Calculated properties

Crystal & Space group & Functional & Remark & Highest phonon wavenumber at q = 0 (without LO–TO splitting) [cm-1] \\
\hline
SrCsSb$_{2}$As$_{2}$ & No. 6 & DFT-PBEsol & without LO-TO splitting & 211 \\